DFT results

[DFT-PBEsol] GaIn4MgO8 (R3m): mean atomic volume = 12.9 Å³ per atom
[DFT-r2SCAN] ZnInAsS (R3m): mean atomic volume = 24.3 Å³ per atom